Simulation summary

| Formula | Space group | Case | Method | Remark | Result |
|---|---|---|---|---|---|
| Tl₂PdCl₄ | P4/mmm, no. 123 | - | r²SCAN+rVV10 | - | E_f -1.02 eV per atom |
| YCu₂ScTe₄ | P2/m, no. 10 | - | r²SCAN+SOC | The undoped crystal's own electrons and holes change the coefficient by 10 μV/K or more up to 10¹⁸ per cm³ at 300 K, up to 10¹⁹ at 600 K and up to 10²⁰ at 900 K, and the second set's often at heavier doping and lower temperature too. Those values hang on the gap, and on giving electrons and holes the same relaxation time. r2SCAN usually makes a gap too narrow. HSE06 gives these bands a gap of 0.49 eV | undoped electrical conductivity over relaxation time at 300 K 0.070 ×10¹⁸ per Ω m s; undoped electrical conductivity over relaxation time at 600 K 0.69 ×10¹⁸ per Ω m s; undoped electrical conductivity over relaxation time at 900 K 2.0 ×10¹⁸ per Ω m s |
| La₂Si₄CN₆ | Pnma, no. 62 | - | DFT-r2SCAN | - | convex hull distance ΔE_hull 0.0 meV/atom; cohesive energy (E_coh) 6.20 eV per atom; density 5.00 g cm⁻³ |
| Ag₂NiMnO₄ | P2/m, no. 10 | - | r²SCAN+U and PBEsol+U | - | centre of the most intense infrared absorption band 435 1/cm; intensity of the strongest IR band 1695 km/mol; ΣI_IR 4938 km/mol; highest infrared-active longitudinal optical mode frequency 660 1/cm |
| dimagnesium tricarbide | C2/m, no. 12 | temperature: 300 K | DFT-r2SCAN | - | frequency at 50% cumulative lattice thermal conductivity for 100 nm grains 175 1/cm; frequency at 90% cumulative lattice thermal conductivity for 100 nm grains 324 1/cm |
| Na₅Y₄Si₄O₁₆F | I-4, no. 82 | - | DFT-r2SCAN | - | highest infrared-active longitudinal optical mode frequency 1037 1/cm |
| Ba₂SeO₅ | I4mm, no. 107 | - | DFT-r2SCAN | - | centre of the most intense infrared absorption band 483 1/cm; intensity of the strongest IR band 1378 km/mol; ΣI_IR 3580 km/mol; highest infrared-active longitudinal optical mode frequency 830 1/cm |
| CoMn₂SiO₄ | Cm, no. 8 | temperature: 300 K | r²SCAN+U | - | phonon thermal conductivity (κ_ph) 3.4 W/mK; lattice thermal conductivity κ_l in the absence of isotopic disorder 3.4 W/mK; lattice thermal conductivity at a crystallite size of 100 nm 2.6 W/mK; lattice thermal diffusivity (D_lat) 1.3 mm²/s; volumetric heat capacity at constant volume 2.60 MJ/(m³ K); heat-capacity-weighted mean anharmonic linewidth relative to frequency (%) 3.4 |
| beta-titanium phosphate dihydrogen phosphate | - | - | r²SCAN+rVV10 | - | phonon cutoff frequency 3609 1/cm; highest Γ-point LO phonon wavenumber 3609 1/cm; phonon band center 688 1/cm; Θ_D from the first moment of the phonon DOS 1319 K; max. phononic bandgap width 2139 1/cm; phonon zero-point energy E_ZP 127.9 meV/atom |
| Pt₂Sc₂O₇ | Fd-3m, no. 227 | Pt 4f7/2 | DFT-HSE06 | - | E_B measured from E_VBM 71.56 eV |
| Y₃CuGeSe₇ | P6₃, no. 173 | n-type carriers | r²SCAN+SOC | - | maximum PF/τ at 300 K 6.0 ×10¹⁰ W/(m K² s); maximum PF/τ at 600 K 15 ×10¹⁰ W/(m K² s); maximum PF/τ at 900 K 22 ×10¹⁰ W/(m K² s) |
| BaSrMgP₂ | Cmc2₁, no. 36 | - | HSE06+SOC | - | σ_a/τ (undoped, 900 K) 0.00044 ×10¹⁸ per Ω m s; conductivity-to-relaxation-time ratio (undoped, b direction, 900 K) 0.00011 ×10¹⁸ per Ω m s; intrinsic σ/τ along c at 900 K 0.00019 ×10¹⁸ per Ω m s |
| VP2O7 | Fdd2 | - | r²SCAN+U | - | per-axis rms displacement of V atoms from equilibrium at 0 K 0.042 angstrom; per-axis rms displacement of P atoms from equilibrium at 0 K 0.041 angstrom; per-axis rms displacement of O atoms from equilibrium at 0 K 0.062 angstrom |
| tetragonal strontium magnesium tungstate | - | - | DFT-r2SCAN | - | rms displacement of W along one axis at 0 K 2.6 pm; rms displacement of W along one axis at 300 K 5.3 pm |
| BiCrTeO₆ | P-31c, no. 163 | - | r²SCAN+U | - | net magnetization 0.00 μ_B/atom |
| filled skutterudite BaRu₄P₁₂ | - | - | DFT-r2SCAN | - | highest phonon energy ħω_max 56 meV |